First-principles data

We ran LDA+SOC on AlB2-type ScB2 (P6/mmm) and found that its DOS near E<sub>F</sub> (about ±0.4 eV) is 0.305 states/eV per atom.
When rhombohedral SnTiZn<sub>2</sub>O<sub>6</sub> (R3, rhombohedral) is calculated with r2SCAN+D3(BJ), the calculated band gap is 3.2 eV.